Calculated properties

crystal, system, functional, remark, electric quadrupole interaction constant C_Q(⁶⁷Zn) [MHz]
In-Zn-O in the amorphous phase (In:Zn at. ratio 1:5), "Zn atom (bonded to 4 O at 1.95 to 2.02 Å), pristine, quenched model 3", LAK on r2SCAN geometries, such values missed their lab check; a learned potential made the glass, 12.6
Ga-Zn-O in the amorphous phase (Ga:Zn at. ratio 1:5), "Zn atom (bonded to 5 O at 1.91 to 2.27 Å), pristine, quenched model 5", LAK on r2SCAN geometries, such values missed their lab check; a learned potential made the glass, -27.9
Ga-Zn-O in the amorphous phase (Ga:Zn at. ratio 1:1), "Zn atom (bonded to 4 O; 2.98 Å from the defect) at interstitial H (charge -1; as a hydroxyl; nearest metals Zn at 2.4 Å, Zn at 2.5 Å, Ga at 2.6 Å, Zn at 2.7 Å and Ga at 2.9 Å)", HSE06 on r2SCAN geometries, such values missed their lab check; a learned potential made the glass; metals trap two of the electrons, 29.4
"amorphous mixed oxide of indium, gallium and zinc in the atomic proportions 5:1:6", "Zn atom (bonded to 4 O at 1.92 to 2.09 Å), pristine, quenched model 7", r2SCAN with semicore states, "such values missed their lab check; a learned potential made the glass; the sign means little, as η is near 1", -22.2